DFT (PBE) gives the (010) surface plane of NiSb₂ (Pnnm, No. 58) (12.7 Å thick film) a work function of 4.49 eV.
DFT (r2SCAN) gives a neutral Si-site vacancy (next to 4 Hf and 2 Ta) in TaHfSi₂ (P4/mmm, No. 123) (32-atom supercell, elemental reference states) a formation energy of 1.76 eV.
DFT (r2SCAN) predicts that the (010) surface plane of FeB-type NiY (8.1 Å thick film) has a density of states within about 0.2 eV of the Fermi level of 0.685 states/eV per atom.
DFT (PBE) predicts that the (110) surface plane of VN (F-43m, No. 216) (10.8 Å thick film) has a density of states within about 0.2 eV of the Fermi level of 0.837 states/eV per atom.
WC gives GaLaMg (P-62m, No. 189) a density of states within about 0.4 eV of the Fermi level of 0.548 states/eV per atom.
DFT (PBEsol) gives a film with its surfaces parallel to the (0001) planes of Pb (film thickness ~12 Å) a density of states within about 0.2 eV of the Fermi level of 0.516 states/eV per atom.
PBE+U predicts that CrF2 (P21/c) has a largest spin moment on one atom of 3.789 μB. When CrF2 (P21/c) is measured, the ordered moment is 3.96 μB (for Cr, 4.2 K).
PBEsol+D3 gives an ultrathin sheet of GaInSe₂ (Cm, No. 8) (1L) (remark: doubtful) an electron affinity of 3.45 eV.
DFT (PBE) gives Sn₄S₆TeSe (R3m, No. 160) a volume of 26.6 Å³ per atom.
DFT (PBE) gives Sc3GaN4 (Pm-3m) a density of 4.820 g/cm³, a mean distance to the nearest neighbour of 2.239 Å, a lattice constant a of 4.478 Å, a mean distance from Sc to its 6 nearest neighbours of 2.239 Å and a mean distance from Ga to its 6 nearest neighbours of 2.239 Å.
DFT (LDA) predicts that an ultrathin sheet of CrSBr (Pmmn, No. 59) (2-layer slab) has an electron affinity of 5.75 eV.
PET-OMat-S (machine-learned potential) predicts that AlIn7Ga4As12 (P1) has a bulk modulus of 52 GPa.
RPBE predicts that Ta3Al2SiC5 (P1) has a volume of 11.3 Å³ per atom.
MACE-MPA-0+D3(BJ) (machine-learned potential) gives a neutral Hf vacancy (8-fold site) in Hf3TiO8 (I-42m) (24-atom cell, from the pure elements) a formation energy of 16.90 eV.
PBE0 gives Mn incorporated on the Cd sublattice in cinnabar-type CdTe (16.7% Mn doping) a net spin moment of the cell of 5 μB and a largest spin moment on one atom of 4.505 μB.
AM05 gives La incorporated on the Y sublattice (site 2 of 3) in ScY₃O₆ (R3, No. 146) (site fraction 1/9) a calculated widest gap near the Fermi level of 4.369 eV and a calculated gap between filled and empty levels of 4.369 eV.
LAK predicts that Mo incorporated on the Ta sublattice (site 1 of 2) in VTa₄TiC₄ (C2/m, No. 12) (25% Mo doping) has a density of states within about 0.4 eV of the Fermi level of 0.356 states/eV per atom.
DFT (PBE) gives the (11-20) surface of MgCdTe2 (P3m1) (9.3 Å film) an electron affinity of 3.67 eV.
DFT (LDA) predicts that an ultrathin sheet of Bi₃Se₄ (R-3m, No. 166) (1L) has a density of states within about 0.2 eV of the Fermi level of 0.330 states/eV per atom.
DFT (r2SCAN) predicts that a neutral Ti-site vacancy in TiSr₂O₄ (Immm, No. 71) (biaxially strained by -0.75% in the (100) plane, supercell of 35 atoms, pure-element chemical potentials) has a formation energy of 15.85 eV.
SevenNet-0 (machine-learned potential) gives ZrHfSc₃YO₁₀ (Cm, No. 8) a transverse speed of sound in a polycrystal of 3.414 km/s and an elastic Debye temperature of 469.1 K.
r²SCAN+rVV10 gives Mo incorporated on the Sn sublattice (next to 6 S) in SnSSe (P3m1, No. 156) (site fraction 1/8) a lattice constant a of 3.749 Å, a lattice constant c of 11.97 Å, a mean distance from the doped site to its 6 nearest neighbours of 2.455 Å and a change in volume per atom of -1.824 %.
DFT (LDA) predicts that the (11-20) surface plane of NiMgO₂ (R-3m, No. 166) (6.0 Å thick film) has a work function of 4.38 eV.
rev-vdW-DF2 gives a sheet of r-BN (R3m) (3 layers) (remark: doubtful) an electron affinity of 1.85 eV. Experiment gives BN (cubic, F-43m) an electron affinity of -0.3 eV.
rSCAN predicts that SnMg₄GeSi₂O₁₂ (P1, No. 1) (remark: doubtful: it includes the strain energy of another functional's geometry) has a formation energy of -2.66 eV per atom.
DFT (PBE) gives a neutral As-site vacancy (site 4 of 5) in Al₃In₂As₅ (Cm, No. 8) (30-atom supercell, elemental reference states) (remark: doubtful: it includes the strain energy of another functional's geometry) a formation energy of 1.48 eV.
HSEsol predicts that the (11-20) surface plane of Al₄PAs₂Sb (R3m, No. 160) (10.2 Å thick film) has an electron affinity of 4.47 eV.
MACE-MPA-0 (machine-learned potential) predicts that a neutral Cs-site vacancy in CsSb₂S₄ (P-1, No. 2) (28-atom supercell, elemental reference states) has a formation energy of 2.72 eV.
DFT (PBE) predicts that a neutral Ti-site vacancy (3-fold site) in Ti₈C₅ (R-3m, No. 166) (26 atoms per supercell) has a density of states within about 0.4 eV of the Fermi level of 0.610 states/eV per atom.
DFT (LDA) gives a neutral Nb-site vacancy in NbTaC (P3m1, No. 156) (27-atom supercell, elemental reference states) (remark: doubtful: it includes the strain energy of another functional's geometry) a formation energy of 5.60 eV.
SCAN predicts that the (11-20) surface of InAl2As3 (P3m1) (8.3 Å film) has an ionization energy of 5.45 eV.
RPBE predicts that In₂Sc₃YN₆ (Pmm2, No. 25) has a calculated band gap of 1.14 eV.